DFT results

formula	space group	case	functional	remark	result
ZrTiGe2O8	I-4, no. 82	biaxially strained by +2.4% in the (001) plane, cell otherwise fixed	optB88-vdW	doubtful	mean electron mass 7.31 m_e
CuCrO2	P63/mmc, no. 194	udud magnetic order	HSE06+BSE	-	binding energy of the lowest direct exciton 1.217 eV
Zr5Se8	R-3m, no. 166	-	DFT (PBEsol)	-	volume 22.9 Å³/atom
NbSn2Se2Te4	P3m1, no. 156	-	rVV10	-	energy of formation -0.17 eV/atom
RhBiSe	P213, no. 198	-	revTPSS	-	calculated band gap 0.32 eV
Sn2GePb	P-6m2, no. 187	(10-10) in-plane biaxial strain of -0.8%	HSE06 hybrid DFT	-	density of states within about 0.2 eV of the Fermi level 0.072 states/eV per atom
Zr2Ti2Ag	Cmmm, no. 65	-	r2SCAN meta-GGA	-	volume 19.6 Å³/atom
FeGe2	P4/mmm	spins alternating (001) planes	MS0	-	volume 14.6 Å³/atom